Simulation summary

DFT (PBEsol) predicts that Hf2PdN (Cmcm, No. 63) (+3% strain applied along the [100] axis) has a density of states within about 0.2 eV of the Fermi level of 0.633 states/eV per atom, an energy relative to the unstrained cell of 8.648 meV/atom and a uniaxial stress, positive in tension of 6.333 GPa.

DFT (PBEsol) gives MnRu3Co2 (Amm2, No. 38) a density of states within about 0.2 eV of the Fermi level of 1.118 states/eV per atom.

SCAN predicts that Mg2SnHg2Te5 (R3m, No. 160) has a density of states within about 0.2 eV of the Fermi level of 0.206 states/eV per atom.

AM05 gives Sc5Tl3 (P4/mmm, No. 123) a density of states within about 0.2 eV of the Fermi level of 1.194 states/eV per atom.

rev-vdW-DF2 gives Pb2SnC2 (Imm2, No. 44) a density of states within about 0.2 eV of the Fermi level of 0.391 states/eV per atom.

WC gives Sc6In2N (Fm-3m, No. 225) ((111) plane strained biaxially by +3%) a density of states within about 0.2 eV of the Fermi level of 0.996 states/eV per atom.

MS1 predicts that NiCu6Ge (P-6m2, No. 187) (constrained to the PdCu6Ge lattice) has a density of states within about 0.2 eV of the Fermi level of 0.364 states/eV per atom.

OFR2 gives MoCr3Al2C2 (P3m1) a density of states within about 0.2 eV of the Fermi level of 0.734 states/eV per atom.

r2SCAN meta-GGA gives Zr5Ni2Pt (P-4m2, No. 115) a density of states within about 0.2 eV of the Fermi level of 0.800 states/eV per atom.

r2SCAN+SOC gives Sc6AlSn (P4/mmm, No. 123) a density of states within about 0.2 eV of the Fermi level of 1.697 states/eV per atom.

vdW-DF predicts that In5N4Sb (R3m, No. 160) has a density of states within about 0.2 eV of the Fermi level of 0.127 states/eV per atom.

optB86b-vdW predicts that Au2InGa2 (P63/mmc, No. 194) has a density of states within about 0.2 eV of the Fermi level of 0.350 states/eV per atom.